Within r2SCAN meta-GGA, hexagonal YbIrAs (P-62m, #189) (non-spin-polarized) is found to have a calculated density of 13.61 g cm⁻³, an energy of cohesion of 5.00 eV/atom and a density of states at the Fermi energy of 0.95 per eV per atom. monoclinic Mn₂O₂(SeO₄) (C2, #5) was studied in r2SCAN+U+rVV10, where its calculated density equals 4.65 g cm⁻³ and its energy relative to competing phases equals 103 meV/atom. monoclinic P₂BrCl₇ (Cm, #8) was studied in r2SCAN+D4, where its calculated density equals 2.12 g cm⁻³ and its energy relative to competing phases equals 49 meV/atom. RbAg2BaTe4 (I4mm) was studied in r2SCAN meta-GGA, where its calculated density equals 6.02 g cm⁻³, its energy relative to competing phases equals -2 meV/atom, its energy of cohesion equals 3.07 eV/atom and its density of states at the Fermi energy equals 0.25 per eV per atom. hexagonal RbTaTe₃ (P6₃/mmc, #194) was studied in r2SCAN+rVV10, where its calculated density equals 6.32 g cm⁻³, its energy relative to competing phases equals 17 meV/atom, its energy of cohesion equals 4.02 eV/atom and its density of states at the Fermi energy equals 0.39 per eV per atom. Within r2SCAN meta-GGA, rhombohedral BiAlF₆ (R-3m, #166) is found to have a calculated density of 6.56 g cm⁻³, an energy relative to competing phases of 110 meV/atom and an energy of cohesion of 4.52 eV/atom. AgTaSi2Se6 (P-31c) was studied in r2SCAN+rVV10, where its calculated density equals 5.69 g cm⁻³, its energy relative to competing phases equals 106 meV/atom and its energy of cohesion equals 4.21 eV/atom. Within r2SCAN meta-GGA, trigonal Mg₆CdPb₃ (P-3m1, #164) is found to have a calculated density of 5.68 g cm⁻³, an energy relative to competing phases of 78 meV/atom, an energy of cohesion of 2.06 eV/atom and a density of states at the Fermi energy of 0.21 per eV per atom.